formula; system; method; remark; result
(100) α-tungsten monoboride surface; film 7.8 angstroms in thickness; SG4; doubtful: it includes the strain energy of another functional's geometry; surface energy σ 4.14 J m-2
L12-ordered Au3Cu; Cu-site Re (Re_Cu), 1 out of 8; DFT-PBEsol; -; near-Fermi-level density of states (DOS, window half-width ≈ 0.4 eV) 0.456 states/eV per atom